Q: What does r2SCAN give for Pt on the Mg site in magnesium oxide (net charge +2 e)?
A: The Pt displacement from the ideal lattice site is 0.00 Å.